Q: What does PBEsol give for orthorhombic MnCu3Te2Se2 in #35?
A: The B_0 is 32 GPa.

Task: estimate the PET-OMat-S (machine-learned potential) result for orthorhombic WCrOs in #74.
Answer: B_0 292 GPa

Q: What does r2SCAN give for hexagonal Zr6SnBi2 in #189?
A: The B_0 is 108 GPa.

Q: What does PET-OMat-S (machine-learned potential) give for cubic CrMn2Co in #225?
A: The B_0 is 166 GPa.

Task: estimate the PET-MAD-S 1.6 (machine-learned potential) result for monoclinic In3AsS3 in #11.
Answer: B_0 56 GPa

Q: What does PET-MAD-S 1.6 (machine-learned potential) give for monoclinic Li2Sn2Se3 in #12?
A: The B_0 is 23 GPa.

Task: estimate the r2SCAN result for tetragonal Co4Ni5In in #123.
Answer: B_0 185 GPa

Q: What does SevenNet-0 (machine-learned potential) give for tetragonal CaLaFe4Ge4 in #123?
A: The B_0 is 47 GPa.

Task: estimate the PET-OMat-S (machine-learned potential) result for cubic HfMnRhCo in #216.
Answer: B_0 149 GPa

Q: What does PBEsol give for rhombohedral BaPdCuGa in #160?
A: The B_0 is 57 GPa.

Q: What does r2SCAN give for WPd4 in R-3m?
A: The B_0 is 209 GPa.

Task: estimate the PET-OMat-S (machine-learned potential) result for rhombohedral NiCu2Sn4 in #166.
Answer: B_0 79 GPa

Q: What does SevenNet-l3i5 (machine-learned potential) give for Rh5RuAl6 in Cmmm?
A: The B_0 is 201 GPa.

Q: What does LDA give for monoclinic AlSCl in #11?
A: The B_0 is 20 GPa.

Task: estimate the SevenNet-0 (machine-learned potential) result for monoclinic CuCdGaS3 in #9 (P1 site ordering, fraction of unlike pairs = 71%).
Answer: B_0 62 GPa

Task: estimate the PBEsol result for orthorhombic Sc2ZrNiCu2Al3 in #38.
Answer: B_0 119 GPa

Task: estimate the r2SCAN result for MgScS2 in R-3m.
Answer: B_0 90 GPa

Q: What does PBEsol give for Ta5Cr2 in C2/m (on the lattice of Ta5Mo2)?
A: The B_0 is 170 GPa.

Task: estimate the SevenNet-0 (machine-learned potential) result for orthorhombic ordered Si0.5Ge0.5 in #58 (same cell size and shape as SiSn).
Answer: B_0 22 GPa

Q: What does MACE-MPA-0 (machine-learned potential) give for cubic W2CrMn in #225 (same cell size and shape as V2CrMn)?
A: The B_0 is 502 GPa.

Q: What does PET-OMAD-S (machine-learned potential) give for Ag2AlGaSe4 in I-4?
A: The B_0 is 58 GPa.

Task: estimate the SevenNet-0+D3(BJ) (machine-learned potential) result for Ga4BAs2Sb3 in Imm2.
Answer: B_0 60 GPa

Task: estimate the PBEsol result for ScNi2Ga in Cmcm.
Answer: B_0 139 GPa

Task: estimate the PET-OMAD-S (machine-learned potential) result for monoclinic TaW5 in #12.
Answer: B_0 273 GPa